Na2TiN2 [Ibam, #72]
functional: HSEsol
ΔE_f: -0.8 eV per atom

Sb [I4/mcm, #140]
functional: PBE
ΔE_f: 0.1 eV per atom
experiment: Sb (amorphous, IV explosive): formation enthalpy 2.54 kcal/mol, or 0.11 eV/atom (298 K)

Sr2PbO4-type Mn2GeO4
functional: r²SCAN+U
ΔE_f: -2.0 eV per atom

CaFeAlTe4 [P3m1, #156]
functional: PBE
ΔE_f: -0.5 eV per atom

BaZrSiO5 [C2/c, #15]
functional: r2SCAN
ΔE_f: -3.4 eV per atom

TiFeCo4Si2 [I4_1/amd, #141]
functional: r2SCAN
ΔE_f: -0.5 eV per atom

KScBr4 [Pmmn, #59]
functional: r2SCAN
ΔE_f: -1.8 eV per atom

rock-salt HoTe [Fm-3m, #225]
functional: r2SCAN
ΔE_f: -1.5 eV per atom

KZn2(BO3)Cl2 [R32, #155]
functional: r2SCAN
ΔE_f: -2.0 eV per atom

MgTi2C [P6_3/mmc, #194]
functional: r2SCAN
ΔE_f: -0.5 eV per atom

Pb3Mg3HfO6(SO4)2 [P321]
functional: r²SCAN+rVV10
ΔE_f: -2.2 eV per atom

LiH2AsO4 [P4_2cm, #101]
functional: r²SCAN+rVV10
ΔE_f: -1.5 eV per atom

TlHg2Br5 [P2_1/m, #11]
functional: r²SCAN+rVV10
ΔE_f: -0.6 eV per atom

Rb4CoO2I2 [Immm]
functional: r²SCAN+rVV10
ΔE_f: -1.4 eV per atom

NaCuZnTe2 [R3m, #160]
functional: r2SCAN
ΔE_f: -0.5 eV per atom

FeMoO4 [Cmmm, #65]
functional: r²SCAN+U
ΔE_f: -1.9 eV per atom
experiment: FeMoO4 (phase not stated): formation enthalpy -1075 kJ/mol, or -1.8569 eV/atom (298 K)

V7Pd [Pm-3, #200]
functional: PBE
ΔE_f: -0.1 eV per atom

NbMoSi4 [P6422]
functional: r2SCAN
ΔE_f: -0.5 eV per atom

Mg2RuSn [F-43m, #216]
functional: r2SCAN
ΔE_f: 0.0 eV per atom

VO2 [C2/m, #12]
functional: r2SCAN
ΔE_f: -2.5 eV per atom
experiment: V2O4 (α, P21/c): formation enthalpy -341.1 kcal/mol (298 K)

Tl4TbTe5 [P3m1]
functional: r²SCAN+rVV10
ΔE_f: -0.6 eV per atom

LaBe2Si2 [I4/mmm]
functional: r2SCAN
ΔE_f: -0.4 eV per atom

Mg2SiO4 [P-3m1]
functional: r2SCAN
ΔE_f: -3.0 eV per atom
experiment: Mg2SiO4 (forsterite, Pnma): formation enthalpy -2174.4 kJ/mol (298 K, assessed for consistency with phase equilibria)

Fe2OBr4 [C2/m, #12]
functional: r²SCAN+U+rVV10
ΔE_f: -0.7 eV per atom